Calculations on the aqueous cleavage of the Si-Ge bond of SiF3-Ge(SiH3)3 (a cluster model of SiGe) by HF (3 further explicit waters, etchant at 1 mol/L, associative path) with ωB97M-V/C-PCM//B3LYP-D4 (remark: this method missed its lab check; in ωB97M-V/SMD it lies below a neighboring minimum, so is no barrier from that side) yield a Gibbs energy of activation for TS1 measured from the separated reactants (Si-F formation and H transfer, 25 °C) of 35.7 kJ mol⁻¹ and a free energy of the third transition state (Si–O bond forming, hydrogen transfer) with respect to the isolated reactants at 25 °C of 67.6 kJ mol⁻¹.